DFT results

[vdW-DF-cx] Sr3Fe2SnO9 (P-3), neutral Sr vacancy (site 2 of 2), 45-atom cell, from the pure elements (remark: doubtful: it includes the strain energy of another functional's geometry): formation energy = 8.14 eV